[r2SCAN meta-GGA] BAs [#216], compressive loading in the [100] direction, uniaxial stress state (remark: not checked against measurements): ideal compressive strength (first peak of the true stress) = 35.0 GPa, engineering compressive strain at the peak stress = 24 %, ratio of the ideal strength to the Young's modulus = 0.133